Computed values

Compound	Symmetry	Case	Functional	Remark	E$_{f}$ [eV]
SnCdSiO$_{5}$	C2/c	V$_{Si}$[0], 48-atom cell, from the pure elements	r2SCAN meta-GGA	-	13.37
AlTi$_{2}$C	R3m	Al$_{Ti}$[0] (site 1 of 2), 64-atom cell, from the pure elements	optB88-vdW	doubtful: it includes the strain energy of another functional's geometry	1.69
AlIn$_{4}$AgSe$_{8}$	P$\bar{4}$2m	H$_{i}$[0], 28-atom cell, from the pure elements	r²SCAN+D4	doubtful: the cell, or its vacuum, may be too small for this result	1.26
ordered Sr$_{0.5}$Ca$_{0.5}$S$_{0.5}$Se$_{0.5}$	R3m	S$_{Se}$[0], 28-atom cell, from the pure elements	HSE06 hybrid DFT	doubtful: it includes the strain energy of another functional's geometry	-0.17